Simulation summary

formula & symmetry & case & functional & remark & result & experiment \\
\hline
baddeleyite-type HfO$_2$ & - & copper interstitial paired with barium incorporated on the hafnium sublattice, minimum-energy configuration at every charge state & HSE & not checked against measurements & trap level E$_t$ − E$_v$ (1-/3-) 5.16 eV; ∂(ε(-1/-3) − E$_{VBM}$)/∂P 24 meV/GPa; shift per unit pressure of the (-1/-3) trap depth measured from the conduction band edge, E$_C$ − E$_T$ -23 meV/GPa & - \\
c-In$_2$O$_3$ & - & cadmium incorporated on the indium sublattice, In site in a shell of 6 O, mean radius 2.19 Å, charge states +1 and 0 with net moments of 2 μB and 1 μB respectively & HISS & the same atoms are lower as another defect; the host itself traps this carrier about as well; this method missed its lab check & trap level E$_t$ − E$_v$ (1+/0) 1.09 eV; trap depth E$_c$ − E$_t$ (1+/0) 2.45 eV & - \\
alpha-quartz SiO$_2$ & - & native oxygen interstitial paired with zirconium incorporated on the silicon sublattice, minimum-energy configuration at every charge state & DD-r²SCAN & not checked against measurements & trap level E$_t$ − E$_v$ (1-/2-) 5.81 eV & - \\
diamond cubic Si & - & palladium substitutional & HSE & less sure for a partly filled d or f shell & trap level E$_t$ − E$_v$ (1+/0) 0.38 eV; trap depth E$_c$ − E$_t$ (1+/0) 0.77 eV & Si (Fd-3m): defect level above the valence band 0.33 eV (for Pd, donor, +/0) \\
wurtzite BeO & P6$_3$mc & lead incorporated on the beryllium sublattice & r²SCAN with HSE06 band edges & not converged with the cell's size; spin-orbit coupling matters here, and is left out; an unsure finite-size correction; the host's gap may be too narrow & trap level E$_t$ − E$_v$ (2-/4-) 8.87 eV; trap depth E$_c$ − E$_t$ (2-/4-) 0.70 eV & - \\
stibnite Sb$_2$S$_3$ & Pnma & sodium incorporated on the antimony sublattice, Wyckoff position 4c, coordinated by 6 S at an average distance of 2.84 Å & r²SCAN+rVV10 with HSE06 band edges & a lower state may be missing & trap level E$_t$ − E$_v$ (0/2-) 0.54 eV; trap depth E$_c$ − E$_t$ (0/2-) 1.29 eV & - \\
orthorhombic Sb$_2$Se$_3$ & Pnma & molybdenum interstitial & G₀W₀@r²SCAN + r²SCAN+rVV10 relaxation energies & a lower state may be missing; less sure for a partly filled d or f shell; a charge may not be stable; not converged with the cell's size; not checked against measurements & trap level E$_t$ − E$_v$ (3-/4-) 1.21 eV & - \\
Si on Se's site in free-standing monolayer GaSe & - & - & HSE & the defect holds the carrier little better than the perfect sheet does; a charge is only barely stable; such values missed their lab check & trap level E$_t$ − E$_v$ (2+/1+) -0.62 eV; trap depth E$_c$ − E$_t$ (2+/1+) 3.47 eV; vacuum-aligned ε(+2/+1) -6.93 eV & - \\
3C-SiC & - & magnesium incorporated on the silicon sublattice, total spin moment of 3 μB in the +1 charge state and 2 μB in the 0 charge state & HISS & this method missed its lab check & trap level E$_t$ − E$_v$ (1+/0) 0.68 eV; trap depth E$_c$ − E$_t$ (1+/0) 2.07 eV & - \\
hexagonal La2O3 & P-3m1 & interstitial O, net spin 1 μB at charge -1 and 0 μB at charge -2 & DD-r²SCAN & one charge is never the lowest (negative U) & trap level E$_t$ − E$_v$ (1-/2-) 2.17 eV; trap depth E$_c$ − E$_t$ (1-/2-) 3.86 eV & - \\
inverse spinel Zn$_2$SnO$_4$ & P4$_1$22 & boron incorporated on the tin sublattice & HSE & not converged with the cell's size; the carriers may be the host's own; a charge may not be stable; the host's gap may be too narrow; not checked against measurements & trap level E$_t$ − E$_v$ (3+/2+) 0.55 eV; trap depth E$_c$ − E$_t$ (3+/2+) 2.76 eV & - \\
Dy2O3 & Ia-3 & Rh on Dy's site, on the 8a site with 6 O neighbours at a mean 2.28 Å & HSE & less sure for a partly filled d or f shell; the host's gap may be too narrow & trap level E$_t$ − E$_v$ (2+/1+) 0.90 eV; trap depth E$_c$ − E$_t$ (2+/1+) 4.57 eV; trap level E$_t$ − E$_v$ (1+/0) 1.78 eV; trap depth E$_c$ − E$_t$ (1+/0) 3.68 eV; trap level E$_t$ − E$_v$ (0/1-) 3.88 eV; trap depth E$_c$ − E$_t$ (0/1-) 1.58 eV & - \\
rhombohedral Sb2Te3 & R-3m & Pd on Sb's site & r²SCAN+rVV10 with HSE06 band edges & an unsure finite-size correction; spin-orbit coupling matters here, and is left out; less sure for a partly filled d or f shell; a charge may not be stable; a lower state may be missing; this method missed its lab check & trap level E$_t$ − E$_v$ (1-/3-) 0.26 eV; trap depth E$_c$ − E$_t$ (1-/3-) 0.17 eV & - \\
zincblende BN & - & scandium incorporated on the boron sublattice & DD-RSH-CAM & less sure for a partly filled d or f shell & trap level E$_t$ − E$_v$ (1+/0) 0.21 eV; trap depth E$_c$ − E$_t$ (1+/0) 6.33 eV & - \\
ordered Ga$_{0.75}$Al$_{0.25}$P & P$\bar{4}$3m & zinc incorporated on the aluminum sublattice, chemically ordered alloy & HSE06 + a hydrogenic model with r²SCAN's band mass & not checked against measurements & trap level E$_t$ − E$_v$ (0/1-) 0.08 eV; trap depth E$_c$ − E$_t$ (0/1-) 2.21 eV & - \\
MgO & Fm-3m & Au on Mg's site, net spin 1 μB at charge 0 and 0 μB at charge -1 & DD-r²SCAN & - & trap level E$_t$ − E$_v$ (0/1-) 4.52 eV; trap depth E$_c$ − E$_t$ (0/1-) 4.10 eV & - \\
an adatom of Ni on the Se face on free-standing monolayer MoSSe (Janus 2H) & - & - & HSE & such values missed their lab check & trap level E$_t$ − E$_v$ (1+/0) 0.77 eV; trap depth E$_c$ − E$_t$ (1+/0) 1.34 eV; vacuum-aligned ε(+1/0) -5.30 eV & - \\
ordered Mg$_{0.125}$Zn$_{0.875}$Se & F$\bar{4}$3m & palladium interstitial, chemically ordered alloy & DD-RSH-CAM & a lower state may be missing; less sure for a partly filled d or f shell; this method missed its lab check & trap level E$_t$ − E$_v$ (1+/0) 1.35 eV; trap depth E$_c$ − E$_t$ (1+/0) 1.85 eV & - \\
interstitially incorporated Mg in amorphous Na$_2$Si$_2$O$_5$ & - & ground-state site in each structural model, averaged over models & r²SCAN & not checked against measurements; a learned potential made the glass; a charge between them is left out, as it didn't stay on the guest & trap level E$_t$ − E$_v$ (2+/0) 3.47 eV & - \\
fluorite CaF$_2$ & - & calcium vacancy paired with yttrium incorporated on the calcium sublattice, minimum-energy configuration at every charge state & HSE & not checked against measurements & trap level E$_t$ − E$_v$ (0/1-) 1.46 eV; ∂(ε(0/-1) − E$_{VBM}$)/∂P 30 meV/GPa; shift per unit pressure of the (0/-1) trap depth measured from the conduction band edge, E$_C$ − E$_T$ 46 meV/GPa & - \\
wurtzite GaN & P6$_3$mc & magnesium incorporated on the gallium sublattice paired with fluorine incorporated on the nitrogen sublattice, minimum-energy configuration at every charge state & DD-r²SCAN & not checked against measurements & trap level E$_t$ − E$_v$ (1+/1-) 3.30 eV; ∂(ε(+1/-1) − E$_{VBM}$)/∂P 0 meV/GPa; shift per unit pressure of the (+1/-1) trap depth measured from the conduction band edge, E$_C$ − E$_T$ 37 meV/GPa & - \\
beta-Ga2O3 & C2/m & Os on Ga's site, on the Ga site with 6 O neighbours at a mean 2.00 Å, net spin 3 μB at charge +2 and 2 μB at charge +1 & HISS & this method missed its lab check & trap level E$_t$ − E$_v$ (2+/1+) 2.33 eV; trap depth E$_c$ − E$_t$ (2+/1+) 3.06 eV & - \\
Si on S's site in free-standing monolayer 1T-ZrS2 & - & - & r²SCAN+rVV10 + spin-orbit coupling & a carrier spreads over the cell; such values missed their lab check & trap level E$_t$ − E$_v$ (0/2-) 1.56 eV; trap depth E$_c$ − E$_t$ (0/2-) -0.07 eV; vacuum-aligned ε(0/-2) -5.20 eV & - \\
ordered Ga$_{0.5}$Al$_{0.5}$Sb & P$\bar{4}$m2 & lithium incorporated on the gallium sublattice, chemically ordered alloy & HSE & spin-orbit coupling matters here, and is left out; may be too deep & trap level E$_t$ − E$_v$ (1-/2-) 0.41 eV; trap depth E$_c$ − E$_t$ (1-/2-) 0.68 eV & - \\
ordered GeSe$_{0.75}$S$_{0.25}$ & P$\bar{1}$ & palladium interstitial, chemically ordered alloy & HSE & a lower state may be missing; less sure for a partly filled d or f shell; a charge may not be stable; this method missed its lab check & trap level E$_t$ − E$_v$ (2+/1+) 0.23 eV; trap depth E$_c$ − E$_t$ (2+/1+) 1.24 eV; trap level E$_t$ − E$_v$ (1+/0) 0.33 eV; trap depth E$_c$ − E$_t$ (1+/0) 1.14 eV & - \\
luzonite-type Ga$_{0.75}$Al$_{0.25}$As & - & niobium incorporated on the gallium sublattice, chemically ordered alloy & HSE & less sure for a partly filled d or f shell & trap level E$_t$ − E$_v$ (1+/0) 0.41 eV; trap depth E$_c$ − E$_t$ (1+/0) 1.26 eV & - \\
2H-MoS$_2$ & P6$_3$/mmc & gold interstitial & HSE & a lower state may be missing; spin-orbit coupling matters here, and is left out; less sure for a partly filled d or f shell; a charge may not be stable; this method missed its lab check & trap level E$_t$ − E$_v$ (0/1-) 1.29 eV; trap depth E$_c$ − E$_t$ (0/1-) 0.06 eV & - \\
interstitial Zr in a-SiN:H with 20 at.% H & - & ground-state site in each structural model, averaged over models & r²SCAN+rVV10 on r²SCAN geometries & not checked against measurements; the glass is a bond-switching model & trap level E$_t$ − E$_v$ (4+/2+) 0.15 eV & - \\
ZrSiO$_4$ & I4$_1$/amd & tantalum incorporated on the zirconium sublattice & DD-RSH-CAM & spin-orbit coupling matters here, and is left out; less sure for a partly filled d or f shell; this method missed its lab check & trap level E$_t$ − E$_v$ (1+/0) 5.51 eV; trap depth E$_c$ − E$_t$ (1+/0) 2.49 eV & - \\
ordered Hf$_{0.5}$Zr$_{0.5}$O$_2$ & Pc & tungsten incorporated on the hafnium sublattice paired with lanthanum incorporated on the zirconium sublattice, chemically ordered alloy, most stable configuration at every charge state & HSE & not checked against measurements & trap level E$_t$ − E$_v$ (0/1-) 3.76 eV; ∂(ε(0/-1) − E$_{VBM}$)/∂P 12 meV/GPa; shift per unit pressure of the (0/-1) trap depth measured from the conduction band edge, E$_C$ − E$_T$ -1 meV/GPa & - \\
ordered Mg$_{0.5}$Zn$_{0.5}$O & Pmc2$_1$ & manganese incorporated on the magnesium sublattice, chemically ordered alloy & DD-RSH-CAM & less sure for a partly filled d or f shell; the host's gap may be too wide; this method missed its lab check & trap level E$_t$ − E$_v$ (2+/1+) 0.88 eV; trap depth E$_c$ − E$_t$ (2+/1+) 4.85 eV; trap level E$_t$ − E$_v$ (1+/0) 2.39 eV; trap depth E$_c$ − E$_t$ (1+/0) 3.34 eV & - \\
InAl3As4 & P-43m & Be on Al's site, an ordered alloy & HSE06 + a hydrogenic model with r²SCAN's band mass & not checked against measurements & trap level E$_t$ − E$_v$ (0/1-) 0.09 eV; trap depth E$_c$ − E$_t$ (0/1-) 2.07 eV & - \\